First-principles data

formula	symmetry	theory	elastic Debye temperature [K]
TaCu3	P-6m2	PBEsol	262.8
PtGe2	Pnnm	HSE06	313.4